DFT results

- Hf3Ge2 [P4/mbm, tetragonal], substitutional Nb impurity at the Hf site (4-fold site), 1 in 18: SCAN DOS within ~0.4 eV of EF 0.591 states/eV per atom